DFT results

The (010) face of MgPdGa (Pnma) (4.2 Å film) was studied in r²SCAN, where its mean distance to the nearest neighbour equals 2.575 Å, its distance between the film's outermost nuclei equals 2.280 Å and its shortest distance between two atoms equals 2.544 Å.